Calculated properties

r²SCAN predicts that monoclinic La2O2(O2) in No. 12 has an electron density of states mass of 1.7 m_e, an effective density of conduction states at 300 K of 5.6e+19 per cm³, a distance to the next conduction band of 0.57 eV, a hole mass of 2.6 m_e, a hole density of states mass of 3.9 m_e and an effective density of valence states at 300 K of 1.9e+20 per cm³.

r²SCAN predicts that tetragonal MgCoPd6 in No. 123 has a bulk modulus of 155 GPa.

r²SCAN predicts that monoclinic Hf2NiSn in No. 11 has an energy of formation of -0.40 eV/atom.

r²SCAN predicts that tetragonal Mg5Rh2ZnIn2 in No. 127 has a volume of 18.9 Å³/atom.

r2SCAN+rVV10 gives orthorhombic AgPd2F11 in No. 72 a mean electron mass of 13.00 m_e.

r²SCAN predicts that monoclinic PdTeS in No. 12 has a colour CIELAB (L*) of 82, a colour CIELAB (a*) of 0.00, a colour CIELAB (b*) of 8 and a colour CIELAB (C*) of 8.

r2SCAN shifted to the HSE06 gap predicts that orthorhombic RbLi2Be2H7 in No. 62 has a refractive index at long wavelengths of 1.64, an electronic permittivity of 2.69, a refractive index at 589 nm of 1.67, a birefringence at long wavelengths of 0.020, a birefringence at 589 nm of 0.023 and a Abbe number of 33.

r²SCAN gives Sr2NiPt2 in Immm an electrons per atom (filled shells, Ni 3d) of 9.0, a band centre from the Fermi level (filled shells, Ni 3d) of -1.21 eV, an electrons per atom (filled shells, Pt 5d) of 9.3 and a band centre from the Fermi level (filled shells, Pt 5d) of -3.14 eV.